Task: estimate the DFT (r2SCAN) result for an O atom (bonded to 1 In and 2 Ga; 3.93 Å from the defect) at an O vacancy holding one H (charge -1; as H on metal; the missing O was bonded to 3 In; nearest metals In at 1.9 Å, In at 2.2 Å, In at 2.2 Å, Zn at 3.5 Å and Zn at 3.5 Å) in amorphous In-Ga-Zn oxide (In:Ga:Zn = 3:1:2) (remark: not checked against measurements; a learned potential made the glass; it may ionize in a larger cell; metals trap two of the electrons, and in HSE06 such forms are almost never as stable as charge +1; includes a lasting rearrangement of the glass; without the cell's charged background, about 0.2 eV higher per unit of positive charge; with the core hole its sign may differ).
Answer: initial-state ΔBE(O 1s) vs. the O mean in the defect-free film 0.61 eV and change in the atom's initial-state O 1s binding energy on introducing the defect -0.13 eV

Task: estimate the r2SCAN with HSE06 band edges result for gadolinium on the germanium site in hexagonal GeO2 (remark: a further charge may be stable; this method missed its lab check).
Answer: lowest stable charge state -1 e

Q: What does r2SCAN ΔSCF on r2SCAN+rVV10 geometries give for a C atom (bonded to 3 H and Si; one of 2 alike) of intact adsorbed SiMe2(NMe2)2 on pristine aluminum (111) substrate (areal coverage of 0.91 per square nanometer) (remark: its lab check passed, but had no case like this; the hole is probably overscreened in this small cell)?
A: The BE(C 1s) relative to the Fermi edge with single-line experimental calibration is 285.06 eV.

Task: estimate the DFT (r2SCAN) result for an isolated [110] wire in vacuum, 0.78 nm in diameter, of cubic TaN (Fm-3m, cubic) (14-atom Ta7N7 repeat unit) (remark: magnetic here, unlike the bulk, perhaps spuriously).
Answer: max. site magnetic moment 0.41 Bohr magnetons, minimum atomic magnetic moment m_min (negative when opposite to the largest moment) -0.02 Bohr magnetons and net magnetic moment per 14-atom cell (sum of atomic moments) 0.86 Bohr magnetons

Task: estimate the RPBE//rev-vdW-DF2 result for (CH3)2NNH2* → N(CH3)2* + NH2* on CH2CHCHCH2-precovered Ru(0001) (2.0 CH2CHCHCH2/nm²) (simulation cell of 1.02 nm² in the surface plane).
Answer: change in transition-state energy from the clean surface, with both energies relative to the gas 0.67 eV

Q: What does RPBE give for a 6-atom Co cluster on bare RuAl(110) (lowest form found, unreacted with the surface) (remark: the same calculation in r2SCAN+rVV10 missed its lab check)?
A: The island binding energy per atom with respect to well-separated adatoms (> 0 if bound) is 0.34 eV, the ΔE for detaching one adatom to infinite separation on the surface is 0.51 eV, the ΔE per atom relative to bulk metal is 0.56 eV, the E_b = (E_slab + n E_atom − E_cluster/slab)/n is 3.79 eV and the fragmentation energy into adsorbed clusters of 3 and 3 atoms is 1.21 eV.

Task: estimate the ωB97M-V/SMD//B3LYP-D4 result for the aqueous cleavage of the Si-N bond of Si(NH2)3-NH2 (a cluster model of silicon nitride) by acid hydrolysis with H3O⁺ (4 further explicit waters, etchant at 1 mol/L, associative path) (remark: this method missed its lab check; ωB97M-V's Si-N barriers are far below those from measured etch rates).
Answer: gas-phase electronic component of the free-energy barrier at 25 °C 66.7 kJ mol⁻¹, continuum solvation component of the Gibbs free energy barrier at 25 °C -4.5 kJ mol⁻¹, ZPE correction to the activation free energy at 25 °C -16.3 kJ mol⁻¹, thermal enthalpy term ΔH‡_therm of the Gibbs energy of activation at 25 °C 5.1 kJ mol⁻¹ and entropy term (-TΔS) of the free energy barrier at 25 °C -13.1 kJ mol⁻¹

Task: estimate the ωB97M-V//r2SCAN+rVV10 result for the reaction O-H* + Zr(NMe2)4 → O-Zr(NMe2)3* + HNMe2 (first ligand exchange) on hydroxylated monoclinic ZrO2(-111) with 2.3 terminal OH, 2.3 bridging OH and 2.3 H2O per nm² (1.33 nm² slab cell) (remark: not checked against measurements; includes a rearrangement after desorption; other bonds change too).
Answer: desorption energy of the volatile product -0.21 eV

Q: What does rev-vdW-DF2 give for solid Pb(C12H28NP2Se2)2 (C12H28NP2Se2 has SMILES CC(C)P(=[Se])(N=P([Se-])(C(C)C)C(C)C)C(C)C) (molecular crystal, space group C2/c, 4 formula units per primitive cell)?
A: The ⟨Pb–Se⟩ is 2.976 Å, the minimum intermolecular H–H distance is 2.22 Å, the closest approach of carbon and hydrogen atoms in different molecules is 2.82 Å, the minimum intermolecular C–C distance is 3.46 Å and the closest approach of lead and selenium atoms in different molecules is 3.46 Å.

Q: What does DD-RSH-CAM give for interstitial Au in Al8SbAs7 (F-43m) (an ordered alloy) (remark: a lower state may be missing; a further charge may be stable; this method missed its lab check)?
A: The highest stable defect charge state is 1 e and the lowest stable charge state is -1 e.

Q: What does DFT (r2SCAN) give for an O atom (bonded to 2 In and 2 Zn at 1.94 to 2.23 Å) in amorphous indium zinc oxide with an atomic In:Zn ratio of 1:2 (quenched sample no. 4, free of defects) (remark: such values missed their lab check; a learned potential made the glass; the sign means little, as η is near 1)?
A: The C_Q(¹⁷O) is 1.92 MHz and the asymmetry parameter of the nuclear quadrupole interaction is 0.93.

Q: What does B3LYP-D4/C-PCM give for the second transition state in the aqueous cleavage of the Si-O bond of SiF3-OSiH3 (a cluster model of SiO2) by F⁻ (2 further explicit waters, etchant at 1 mol/L, associative path; at this point: Si-O forms)?
A: The Si–O(leaving group) distance is 1.652 Å, the absolute value of the imaginary frequency is 83 cm⁻¹, the interatomic distance r(Si-O) for the developing bond is 2.860 Å and the angle between the forming bond and the leaving-group bond is 179 °.

Q: What does G0W0@ωB97X-D3(BJ)//ωB97X-D3(BJ) give for gaseous GeMe3(dmp) (name: (3-dimethylaminopropyl)trimethylgermane)?
A: The vertical ionization energy from occupied level 13 (counted from the HOMO, degenerate levels as one) is 16.3 eV and the vertical ionization energy from occupied level 14 (counted from the HOMO, degenerate levels as one) is 18.7 eV.

Task: estimate the HSE06//r2SCAN+rVV10 result for the reaction H2S(g) → S(surface) + H2(g) on (11-20) face of 4H-SiC, initially bare, after uptake of 7.5 S per square nanometre (lateral cell area of 1.07 nm²) (remark: r2SCAN+rVV10 missed its lab check on metals).
Answer: average reaction energy from zero to this coverage -1.10 eV

Q: What does LAK with a full core hole on r2SCAN geometries give for an O atom (of a hydroxyl; neighbours Ga at 1.87 Å (which has 4 O), In at 2.24 Å (6 O), Zn at 2.49 Å (4 O); H at 0.973 Å; 0.97 Å from the defect) at interstitial H (charge +1; as a hydroxyl; nearest metals Ga at 2.3 Å, Ga at 2.6 Å, In at 2.7 Å, Zn at 3.0 Å and Ga at 3.2 Å) in non-crystalline In–Ga–Zn oxide with [In]:[Ga]:[Zn] = 1:4:1 (remark: such values missed their lab check; a learned potential made the glass)?
A: The shift in the O K-edge absorption threshold with respect to the same atom without the defect is 2.37 eV and the ΔE_centroid (O K-edge XAS, relative to the same atom without the defect) is 1.03 eV.

Q: What does hybrid DFT (HSE06) give for an arsenic–arsenic defect pair (As_Ge–As_Ge) in Ge (energetically preferred configuration in each charge state)?
A: The lowest principal elastic dipole moment at charge 0 (positive sign: defect expands the lattice) is 0.0 eV, the median of the three elastic dipole tensor eigenvalues for the defect with charge 0 (positive when the crystal tends to expand) is 0.0 eV and the largest principal value of the elastic dipole tensor in charge state 0 (positive for lattice expansion) is 7.2 eV.

Q: What does rev-vdW-DF2 give for the PtSSe-on-ZrS2 bilayer with the PtSSe layer ordered S-Pt-Se upward, in the intermediate stacking midway between AbC AbC and AbC BcA (bottom-up stacking notation, uppercase anions, strained into a commensurate 1×1 cell) (remark: not checked against measurements; sensitive to the choice of valence shells)?
A: The energy difference ΔE from the AbC AbC configuration is 38.26 meV per unit cell and the interlayer spacing d (between the facing atomic planes) is 2.992 Å.

Task: estimate the r2SCAN + T-matrix and Boltzmann transport result for strontium on the zinc site in ZnO (defect conc. 1E20/cm³, charge 0) (remark: this method missed its lab check).
Answer: average defect scattering rate of 1.5 THz phonons from the force-constant difference alone 19 ns⁻¹, average defect scattering rate of 2 THz phonons from the force-constant difference alone 110 ns⁻¹, average defect scattering rate of 3 THz phonons from the force-constant difference alone 49 ns⁻¹ and average defect scattering rate of 4 THz phonons from the force-constant difference alone 26 ns⁻¹

Task: estimate the DD-PBE0 on HSE06 geometries result for Sn on Ga's site next to a vacancy of Ga in wurtzite GaN (P63mc) (charge 0, spin 1, about Cs symmetry, nucleus: Sn with 4 N at 1.98 to 2.11 Å, part of the defect, 4.62 Å from the atom with the most spin).
Answer: Voronoi spin population of the atom 0.001 electrons

Q: What does r2SCAN on HSE06 geometries give for Hf on La's site next to a vacancy of La in hexagonal La2O3 (P-3m1) (charge -3, spin 1/2, about C1 symmetry, nucleus: Hf with 5 O at 1.99 to 2.13 Å, part of the defect, 4.05 Å from the atom with the most spin) (remark: not fully relaxed; probably depends on the cell's size)?
A: The Voronoi spin population of the atom is 0.012 electrons.

Q: What does LAK on r2SCAN geometries give for an O atom (bonded to 4 In; 3.04 Å from the defect) at an O vacancy (charge 0; the missing O was bonded to 2 In and 1 Ga; nearest metals Ga at 1.6 Å, In at 1.9 Å, In at 2.6 Å, Ga at 3.1 Å and In at 3.6 Å) in amorphous indium gallium oxide with an atomic In:Ga ratio of 2:1 (remark: such values missed their lab check; a learned potential made the glass)?
A: The C_Q(¹⁷O) is 2.02 MHz.

Task: estimate the r2SCAN+rVV10 result for the reaction NH2(surface) + 1/2 Br2(g) → Br(surface) + 1/2 N2(g) + H2(g) on β-phase Si3N4(10-10) with 4.5 nm⁻² NH2 and 4.5 nm⁻² NH, with 1.5 nm⁻² NH2 exchanged for Br (lateral cell area of 1.32 nm²) (remark: not checked against measurements).
Answer: average reaction energy from zero to this coverage 0.30 eV

Task: estimate the r2SCAN+rVV10 result for GaN, layered hexagonal, buckling suppressed by constraint, cation-site dopants Be (12.5%) and Ti (12.5%) (zero pressure, one Ga36Be6Ti6N48 SQS).
Answer: mean atomic charge of Ga from Bader analysis 1.70 e, mean atomic charge of Ti from Bader analysis 2.06 e, mean atomic charge of Be from Bader analysis 1.74 e and mean atomic charge of N from Bader analysis -1.75 e

Q: What does DFT (r2SCAN) give for a Zn atom (bonded to 4 O; 2.21 Å from the defect) at interstitial H (charge -1; as a hydroxyl; nearest metals Zn at 2.2 Å, Zn at 2.4 Å, Zn at 2.4 Å, Zn at 2.5 Å and Zn at 2.6 Å) in amorphous Ga-Zn oxide (Ga:Zn = 1:2) (remark: such values missed their lab check; a learned potential made the glass; metals trap two of the electrons, and in HSE06 such forms are almost never as stable as charge +1; includes a lasting rearrangement of the glass)?
A: The ⁶⁷Zn quadrupole coupling C_Q (eQV_zz/h) is 32.2 MHz and the asymmetry parameter of the nuclear quadrupole interaction is 0.32.

Task: estimate the r2SCAN on HSE06 geometries result for a fluorine–titanium defect pair (F_O–Ti_Hf) in ordered Hf0.5Zr0.5O2 (Pc, monoclinic) (polar orthorhombic phase, Hf and Zr in alternate (001) planes, charge +2, spin 1/2, on the O site with 1 Hf and 2 Zr at a mean 2.11 Å, about C1 symmetry, nucleus: Ti with 6 O at 1.88 to 2.11 Å and 1 F at 2.44 Å, part of the defect, 2.1 Å from the atom with the most spin) (remark: transition-metal guests' couplings missed their lab check; much of the isotropic part may be the PAW potential's error; the orbital term is left out, and may be large; in a test radical the isotropic part was over 25% off the all-electron value).
Answer: isotropic HFCC of titanium-47 6.55 MHz

Q: What does DFT (r2SCAN) give for GaN (P63mc) with As on 2.78% of the N sites (1.2×10²¹ cm⁻³) (periodic array of neutral dopants, at the undoped r2SCAN lattice) (remark: not checked against measurements)?
A: The mean lattice strain Δa/a on cell relaxation is 0.700 %, the relative change in lattice parameter c on relaxing the cell is 0.727 %, the lattice strain perpendicular to the c axis upon cell relaxation is 0.687 %, the linear lattice strain per unit dopant concentration is 5.74 Å³ and the calculated strain-only band gap change ΔE_g on doping is -0.142 eV.

Task: estimate the LAK on r2SCAN geometries result for diamond-cubic Ge (Fd-3m) with 3.12% of its atoms replaced by Be (1.4×10²¹ cm⁻³) (neutral dopants in a periodic supercell, undoped r2SCAN lattice parameters, without SOC, CBM taken at L) (remark: not checked against measurements).
Answer: doping-induced shift of the lowest level of the split conduction band edge 0.118 eV, spectral weight carried by the lowest level arising from the conduction-band-edge splitting 75 %, dopant-induced shift of the second-lowest CBM sublevel 0.444 eV and spectral weight of the second-lowest CBM-derived level 20 %

Q: What does HSE06 on r2SCAN geometries give for cleavage along the (111) plane of cubic PbS (Fm-3m, cubic) (fracture surfaces ending in Pb and S layers respectively, originally 1.73 Å apart) (remark: not checked against measurements; may depend on the slab's thickness; may be of another magnetic state)?
A: The Griffith work of fracture after relaxation in a 1×1 in-plane cell (both fracture surfaces together) is 2.13 J m⁻².

Task: estimate the ωB97M-V/C-PCM//B3LYP-D4 result for the wet chemical oxidation of the Ge-Sn bond in GeSn (cluster model GeF3-SnH3) by aqueous H2O2 (3 addl. explicit H2O, 1 M etchant, alt. path (not lowest found), stepwise oxidation) (remark: this method missed its lab check; rough, as a constrained structure stands in for a saddle).
Answer: overall free-energy barrier ΔG‡ (25 °C, largest climb from the reactants or any earlier minimum) 93.7 kJ mol⁻¹

Q: What does LAK on r2SCAN geometries give for an O atom (bonded to 1 In, 1 Ga and 2 Zn; 2.89 Å from the defect) at an O vacancy (charge +2; the missing O was bonded to 2 In and 2 Zn; nearest metals Zn at 2.2 Å, In at 2.2 Å, Zn at 2.6 Å, In at 2.6 Å and Ga at 3.3 Å) in non-crystalline In–Ga–Zn oxide with [In]:[Ga]:[Zn] = 5:1:6 (remark: such values missed their lab check; a learned potential made the glass)?
A: The C_Q(¹⁷O) is -3.08 MHz.

Task: estimate the DFT (r2SCAN) result for the Co_Ni substitution at the CSL Σ9 (221)[1-10] symmetric tilt boundary in NiAl (CsCl structure) (1 solute atom per 0.74 nm²) (remark: not checked against measurements).
Answer: min E_seg vs. substitutional solute in bulk NiAl (E_seg < 0: segregation favored) 0.18 eV

Q: What does PBEsol ΔSCF on r2SCAN+rVV10 geometries give for an N atom (bonded to 2 C and Hf; one of 2 alike) of intact adsorbed Hf(NMe2)4 on (0001) surface of AlN with three fluorine atoms for every four outermost aluminum atoms (areal coverage of 1.00 per square nanometer) (remark: its lab check passed, but had no case like this; the slab has an unscreened polarization field; partly dissociated, with a bond stretched by over 18%; the slab's own field lowers the top's lines by roughly 0.55 eV against the substrate's; a bond of the surface opens)?
A: The N 1s core ionization energy (relative to the vacuum level of the surface with no adsorbate, calibrated using one experimental peak) is 403.67 eV and the N 1s binding energy shift relative to the substrate peak is 0.20 eV.